{"formula": "lacunar spinel GaNb4S8", "xc": "SCAN", "m_spin(Nb) [μB]": 0.00}